{"compound": "(110) Ru2NbTi surface", "space_group": "P4/mmm", "system": "10.8 Å thin film", "method": "DFT-r2SCAN", "remark": "doubtful", "density of states within about 0.2 eV of the Fermi energy [states/eV per atom]": 0.657}
{"compound": "Cu4AgCo", "space_group": "P4mm", "method": "r²SCAN+rVV10", "density of states within about 0.2 eV of the Fermi energy [states/eV per atom]": 0.422, "degree of spin polarisation around E_F [%]": -34.28, "largest single-site spin moment (m_max) [μB]": 1.925}
{"compound": "(110) Mo2VNb surface", "space_group": "Fm-3m", "system": "8.8 Å thin film", "method": "r²SCAN+SOC", "density of states within about 0.2 eV of the Fermi energy [states/eV per atom]": 0.918}
{"compound": "W2B3", "space_group": "Imm2", "method": "r²SCAN+SOC", "density of states within about 0.2 eV of the Fermi energy [states/eV per atom]": 0.251}